{"compound": "CdSiAs2 (110) on a ZnGeAs2 (110) substrate", "method": "r2SCAN+rVV10 with HSE06 band edges", "remark": "not checked against measurements", "valence band offset of CdSiAs2 with respect to ZnGeAs2 [eV]": -0.28, "conduction band offset of CdSiAs2 with respect to ZnGeAs2 [eV]": 0.15}
{"compound": "SiO2 (100) (P41212) on an AlSb (110) substrate", "method": "r2SCAN+rVV10 with HSE06 band edges", "valence band offset of SiO2 with respect to AlSb [eV]": -4.01, "conduction band offset of SiO2 with respect to AlSb [eV]": 1.99}